DFT results

freestanding Hf₀.₅Zr₀.₅O₂ membrane with (100) faces and 6 cation layers, derived from the polar oIII polymorph (Pca2_1), polarization along c, layer-ordered Hf/Zr, 1×2 surface cell, clean faces, 2 Nd on Hf sites and 1 O vacancy per 51 Å², dopants in the surface cation layer on the side whose vacuum level was lower in the undoped film / r2SCAN+rVV10 (remark: not checked against measurements; the doped film is only metastable) / mean effective coordination number of Nd 5.15 / mean bond length of Nd 2.348 Å / mean Bader charge of Nd 2.15 e / shortest distance from Nd to Nd 4.34 Å / shortest distance from Nd to O vacancy 2.10 Å / mean change in the bond vectors far from the dopants 0.04 Å